B3LYP+SOC run on Cu2MgO4 (space group I41/amd) finished: calculated E_gap = 2.7 eV